DFT results

Mo (Im-3m), Ru-F pair (Ru on Mo's site and F off-centre on a vacant Mo site), 108-site supercell, 3.75 Å apart, on lattice sites 4.46 Å apart, sharing 2 host neighbours, F beside 5 Mo / r2SCAN (remark: this method missed its lab check on indium's pairs in Cu and Ag; may include binding to the vacancy beside F) / E_bind (> 0 attractive, < 0 repulsive) 0.067 eV
copper dialuminide (CuAl2) (I4/mcm), interstitial H paired with Mn substituting for Cu, θ phase structure, 96-site supercell, 3.39 Å apart, sharing 1 host neighbour, H beside 2 Al / PBEsol on rescaled r²SCAN geometries (remark: not checked against measurements; the functionals find different magnetic states) / E_bind (> 0 attractive, < 0 repulsive) 0.049 eV
copper (Cu) (Fm-3m), interstitial C paired with V substituting for Cu, 108-site supercell, 1.83 Å apart, sharing 4 host neighbours, C beside 5 Cu / r2SCAN (remark: not checked against measurements) / E_bind (> 0 attractive, < 0 repulsive) 0.994 eV